Computed values

| crystal | space group | case | method | remark | result |
|---|---|---|---|---|---|
| monoclinic zirconium oxide | P2<sub>1</sub>/c | Hg substitutional on Zr (Hg<sub>Zr</sub>), charge -1, spin 1/2, about C1 symmetry | HSE06 | this charge is never the stable one | total spin-up minus spin-down population of the Hg atoms 0.19 electrons; total spin-up minus spin-down population of the O atoms 0.82 electrons; total spin-up minus spin-down population of the Zr atoms -0.01 electrons |
| adsorbate-free Ti(0001) surface | - | ordered monolayer of the phosphonic acid C12H27O3P (R-PO(OH)2 → RPO3H* + ½ H2, R = dodecyl), 3.85 molecules per nm², 2 per cell | r²SCAN+rVV10 on rev-vdW-DF2 geometries | not checked against measurements; r2SCAN+rVV10's magnetism here may be an artefact | bare-substrate work function 4.62 eV |
| oxygen interstitial close to the amorphous Al<sub>2</sub>O<sub>3</sub>/amorphous In<sub>3</sub>GaZn<sub>2</sub>O<sub>8</sub> interface | - | 0.3 Å into the amorphous Al2O3 from interface 1, bonded to 3 Al at charge 0, bonded to 3 Al + 1 In at charge -2, Fermi level at the VBM of amorphous In3GaZn2O8, against O2 molecules | HSE06 | one site in one model; not checked against measurements | defect formation energy in charge state -2 5.03 eV |
| theta-aluminium oxide | - | interstitial Fe (Fe<sub>i</sub>) diffusion, path: the lowest for long-range travel along one line, charge +1 | PBEsol | the supercell may bias an open shell's anisotropy; not checked against measurements | lowest eigenvalue of the saddle-point elastic dipole tensor relative to the orientation-averaged ground state (positive for lattice expansion) -4.3 eV; middle eigenvalue of ΔP = P<sub>saddle</sub> − ⟨P<sub>ground</sub> state⟩, with ⟨ ⟩ the average over orientations (positive for lattice expansion) 1.4 eV; largest principal value of the saddle-point elastic dipole tensor relative to the orientationally averaged ground-state dipole tensor (positive for lattice expansion) 4.0 eV |
| wet-etch scission of the Si-O bond in the silicon oxynitride cluster Si(NH<sub>2</sub>)<sub>2</sub>(OH)-OSiH<sub>3</sub> by HF plus HCl | - | 3 further explicit waters, etchant at 1 mol/L, its parts already together, associative path | r²SCAN-D4/SMD//B3LYP-D4 | this method missed its lab check | complexation free energy at 25 °C (reactant complex minus separated reactants) -26.4 kJ mol⁻¹; Gibbs free energy difference ΔG at 25 °C of transition state 1 (Si-F formation accompanied by H transfer) with respect to the sum of the isolated reactants -11.5 kJ mol⁻¹; free-energy difference at 25 °C (first intermediate, an adduct, minus separated reactants) -66.6 kJ mol⁻¹; ΔG(separated reactants → adduct Int2) at 25 °C -50.0 kJ mol⁻¹; G(TS3, 3 H transfers) − ΣG(isolated reactants) at 25 °C -51.5 kJ mol⁻¹; G<sub>rel</sub> of the 3rd intermediate (adduct, T = 25 °C, zero at isolated reactants) -103.4 kJ mol⁻¹ |
| cubic tantalum metal (Ta) | Im-3m | random distribution of Sb on the Ta sublattice, 3.0 per 100 lattice sites | PBEsol | - | atomic RMSD from ideal lattice sites 0.05 Å; max. principal strain vs. ideal crystal of equal volume, any cell, ±2 % points 0.3 % |
| the gas-phase protolysis ScBr3 + CH3SH → Sc(CH3S)Br2 + HBr | - | - | collision-limit rate theory on ωB97M-V//ωB97X-D3(BJ) | this method missed its lab check on rates; no saddle was found, and the real rate may be far lower | base-10 logarithm of an upper bound on the probability of reaction per collision (100 °C, high-pressure limit) -10.8; base-10 logarithm of an upper bound on the probability of reaction per collision (200 °C, high-pressure limit) -8.6; base-10 logarithm of an upper bound on the probability of reaction per collision (300 °C, high-pressure limit) -7.2; base-10 logarithm of an upper bound on the probability of reaction per collision (400 °C, high-pressure limit) -6.2 |
| Mg_Si in C54-TiSi<sub>2</sub>(131) (Si/Ti termination, site depth 2.8 Å) | - | axes a < b < c | rev-vdW-DF2 | this method missed its lab check on pure metals | substitution energy E<sub>sub</sub> (Mg on the Si site, elemental solid reference states) 1.50 eV; segregation energy ΔE<sub>seg</sub> referenced to a like site 4.6 Å beneath the surface (negative values favour this site) -0.02 eV |
| Hf(CH<sub>3</sub>)* → Hf(CH<sub>2</sub>)* + H* on Hf/N-terminated HfN(100) | - | - | harmonic transition-state theory on optB88-vdW//rev-vdW-DF2 | the same calculation in rev-vdW-DF2 missed its lab check on barriers; the barrier may be too low, as DFT didn't follow the whole path | log10 of the forward rate constant in s⁻¹ at 200 °C 7.5; log10 of the forward rate constant in s⁻¹ at 300 °C 8.4; log10 of the forward rate constant in s⁻¹ at 400 °C 9.0; log10 of the reverse rate coefficient in s⁻¹ per surface site at 300 °C, for unit coverages of the reacting species 4.8 |
| polar o-HfO<sub>2</sub> co-doped on the cation sublattice with Ba (3.12%) and Ta (6.25%) | - | stress-free, one quasi-random Hf29Ta2BaO64 cell | r2SCAN | not checked against measurements | one third of the trace of the optical dielectric tensor 4.76 |
| hydrolytic cleavage of the silicon–oxygen bond of the SiO<sub>2</sub> model compound Si(OH)<sub>2</sub>F-OSi(OH)<sub>3</sub> by H<sub>3</sub>O⁺ in aqueous acid | - | 6 further explicit waters, etchant at 1 mol/L, associative path | ωB97M-V/SMD//B3LYP-D4 | this method missed its lab check; probably too high, as the hydronium must stay beside the bond | G<sub>rel</sub> of the product complex (25 °C, reference: infinitely separated reactants) 28.1 kJ mol⁻¹ |
| InAlP2 | P-4m2 | Cd on In's site | r2SCAN | - | number of unpaired electrons in the 0 charge state 1; number of unpaired electrons in the -1 charge state 0.0; local magnetic moment on the Cd atom in charge state 0, within its PAW sphere 0.03 μ_B |